First-principles data

At the r²SCAN+U level, NiPdO3 [Imm2] shows a field gradient Vzz (Ni) of -2.21 ×10²¹ V/m², a field gradient's asymmetry (Ni) of 0.33, a quadrupole coupling size (Ni) of 8.66 MHz and a highest NQR line (Ni) of 4.41 MHz.

According to r²SCAN, YCu5Al7 [Imm2] has a formation energy of -0.38 eV per atom.